[SevenNet-l3i5 (machine-learned potential)] CaVO₂H in P4/mmm (remark: not the ground state; doubtful: it relaxed to a cell whose proportions differ from the given one's by over 8%): bulk modulus = 157 GPa